First-principles data

Q: What does r²SCAN+rVV10 give for Y(OH)2Br (space group P21/m)?
A: The electrons per atom (filled shells, Y 4d) is 1.2, the band centre from the valence band top (filled shells, Y 4d) is -3.39 eV, the electrons per atom (filled shells, O 2p) is 5.0, the band centre from the valence band top (filled shells, O 2p) is -3.60 eV, the electrons per atom (filled shells, H 1s) is 0.3 and the band centre from the valence band top (filled shells, H 1s) is -6.26 eV.

Task: estimate the r2SCAN result for Ba2Cu3VS6 (space group C2/c).
Answer: mean Bader charge (Ba) 1.55 e, mean Bader charge (Cu) 0.47 e, mean Bader charge (V) 1.51 e and mean Bader charge (S) -1.00 e

Task: estimate the r2SCAN result for Sc6P5Se (space group C2/m).
Answer: mean interband ε2 from 800 to 2500 nm 3.1

Task: estimate the r2SCAN result for Pt6InGe (space group P4/mmm).
Answer: bulk modulus 225 GPa

Q: What does r2SCAN give for Ti2Ni2Cu2GaAl (space group P-4m2)?
A: The interband ε2 (0.5 eV) is 10, the interband ε2 (0.75 eV) is 41, the interband ε2 (1 eV) is 46, the interband ε2 (1.25 eV) is 31, the interband ε2 (1.5 eV) is 20 and the interband ε2 (2 eV) is 13.

Q: What does r²SCAN+rVV10 give for CH6Br3MnP (space group P1)?
A: The nearest neighbours (C–H) is 1.09 Å, the nearest neighbours (P–H) is 1.39 Å, the nearest neighbours (H–Br) is 2.50 Å and the nearest neighbours (Mn–Br) is 2.64 Å.

Task: estimate the r2SCAN result for Mg2CoGa (space group P63/mmc).
Answer: bulk modulus 70 GPa

Task: estimate the HSE06 result for Na2S2O6·2H2O (space group Pnma).
Answer: theoretical least direct gap 7.34 eV and theoretical band gap with spin-orbit coupling 7.34 eV

Q: What does r2SCAN give for Ti5PdZn2 (space group I4/mmm)?
A: The plasma frequency is 3.08 eV, the rms Fermi velocity is 2.52 ×10⁵ m/s, the resistivity times mean free path is 14.3 ×10⁻¹⁶ Ω m², the lowest plasma frequency is 0.90 eV, the highest plasma frequency is 3.72 eV and the resistivity times mean free path along best axis is 9.88 ×10⁻¹⁶ Ω m².

Task: estimate the r2SCAN result for Ta2Nb2Rh (space group I4/mmm).
Answer: permittivity at 633 nm (ε1) -14 and permittivity at 633 nm (ε2) 27

Q: What does r2SCAN give for Ca2Sn3O8 (space group C2/m)?
A: The elastic constant (C46) is -4.5 GPa.

Task: estimate the r2SCAN result for YRuRh (space group Imma).
Answer: states at the Fermi level per eV per atom of its element (Y 4d) 0.29, states at the Fermi level per eV per atom of its element (Ru 4d) 1.10 and states at the Fermi level per eV per atom of its element (Rh 4d) 0.69